Computed values

When rhombohedral InScY2N4 (R3m, no. 160) (-3.6% biaxial strain in the (0001) plane) is calculated with PBE, the volume is 12.8 Å³/atom. We ran PBE on Ba4BiAs (Cmcm) (+2.25% biaxial strain in the (100) plane) (remark: doubtful) and found that its energy relative to the unstrained cell is 7.100 meV/atom.